| crystal | system | theory | remark | result |
|---|---|---|---|---|
| H/Si(001)-(2×1), H-covered everywhere but the reaction site | reaction SiH2Cl2(g) → SiH2Cl* + Cl* (dissociative adsorption) at neighbouring atoms of two dimers in one row (bare Si and bare Si), in-plane supercell area 2.36 nm² | HSE06-D3(BJ)//r2SCAN+rVV10 | not checked against measurements | adsorption energy before reaction (negative if bound) -0.54 eV; E(product) − E(separated reactants) -2.74 eV |
| α-cristobalite SiO2(101) with 4.9 single silanols per nm² | reaction O-Hf(NEtMe)3* + glycol → O-Hf(NEtMe)2(OCH2CH2OH)* + HNEtMe (co-reactant's ligand exchange; following O-H* + Hf(NEtMe)4 → O-Hf(NEtMe)3* + HNEtMe; the grafted Hf is bonded to one O and one OH of the surface), 1.63 nm² cell | RPBE//r2SCAN+rVV10 | not checked against measurements | adsorption energy before reaction (negative if bound) 0.04 eV; energy of the separated products relative to the separated reactants -0.95 eV; reaction energy for the lowest-energy site found, between separated reactants and separated products -1.40 eV; reaction energy ΔE, separated reactants → adsorbed products (before desorption) -1.08 eV; product desorption energy 0.13 eV |